DFT results

crystal	space group	system	functional	remark	result	measured
CsScH₂P₂O₈	P2₁/c, No. 14	+4.5% uniaxial strain along [100]	AM05	doubtful: the result may have an error that comes from the set-up or the analysis	mean electron effective mass 3.64 m_e	-
PtIr₂Si₂	P3̄m1, No. 164	-	r²SCAN	-	volume 14.6 Å³/atom	-
Mo2Si	P-31m	-1.5% biaxial strain in the (0001) plane	r²SCAN	-	density of states within about 0.2 eV of the Fermi level 0.415 states/eV per atom; energy relative to the unstrained cell 4.216 meV/atom; mean in-plane stress, positive in tension -2.374 GPa	-
LuC₂ (lutetium dicarbide)	C2/m, No. 12	-	HSE	-	formation energy -0.30 eV/atom	LuC2 (I4/mmm): formation enthalpy = -117 kJ/mol, or -0.404 eV/atom (298 K)
GeF4	C2/c	+3% biaxial strain in the (010) plane, other dimensions held	rVV10	-	calculated band gap 5.11 eV	-
NaSrSb	P6₃/mmc, No. 194	-	GGA-PBEsol	-	density 4.157 g/cm³; mean distance to the nearest neighbour 3.294 Å; lattice constant a 5.610 Å; lattice constant c 6.812 Å; mean distance from the Na site to its 14 nearest neighbours 3.623 Å	-
C6H6N2O2Te	P-1	-	r²SCAN+D3(BJ)	-	hole mass (harmonic mean over directions) 2.179 m_e	-
GeCl₂Br₂	C2/c, No. 15	at 3 GPa	PBEsol+D3	-	volume 24.5 Å³/atom	-
LiCuN	Pmn2₁, No. 31	-	r²SCAN	-	density of states within about 0.2 eV of the Fermi level 0.436 states/eV per atom	-
C₁₂H₈AgN₅O₃	C2, No. 5	-	rVV10	-	calculated band gap 1.59 eV	-
LaSc₃Co₄Ge₂Si₂	I4mm, No. 107	-3% biaxial strain in the (001) plane, other dimensions held	LDA	-	calculated band gap 0.00 eV	-
Ge₂ZrTiO₆	Pm, No. 6	on the lattice of Ge2HfZrO6	SOGGA11-X	-	calculated band gap 5.42 eV	-